Task: estimate the r²SCAN+rVV10 result for bis(cyclopentadienyl)dihydridomolybdenum adsorbed on a full inhibitor layer of bis(dimethylamino)dimethylsilane (bound by SiMe2(NMe2)2 + H* → SiC4H12N* + C2H7N; 2.1 per nm²) on amorphous SiO2 with 4.1×10¹⁴ OH/cm² (slab cell with a surface area of 1.45 nm²) (remark: not checked against measurements; one patch of a glass that a learned potential made; the slab has a lower form).
Answer: adsorption energy for molecular (undissociated) adsorption, negative if favorable -0.79 eV

Q: What does RPBE//r²SCAN+rVV10 give for AlCl3 adsorbed on clean (110) surface of tungsten (slab cell with a surface area of 1.13 nm²) (remark: not checked against measurements)?
A: The adsorption energy for molecular (undissociated) adsorption, negative if favorable is -1.38 eV.

Q: What does rev-vdW-DF2//r²SCAN+rVV10 give for bis(cyclopentadienyl)ruthenium adsorbed on β-Si3N4(0001) with 6.0 OH and 6.0 NH per nm² (1.50 nm² cell) (remark: not checked against measurements; the slab has a lower form)?
A: The adsorption energy for molecular (undissociated) adsorption, negative if favorable is -0.55 eV.

Task: estimate the r²SCAN+rVV10 result for methoxo(methyl)bis(methylcyclopentadienyl)hafnium adsorbed on a full inhibitor layer of butylphosphonic acid (bound by BuPO3H2 → PC4H10O3* + ½ H2; 5.7 per nm²) on clean (0001) surface of ruthenium (slab cell with a surface area of 1.57 nm²) (remark: not checked against measurements; the reference layer relaxed to a lower form).
Answer: adsorption energy for molecular (undissociated) adsorption, negative if favorable -0.67 eV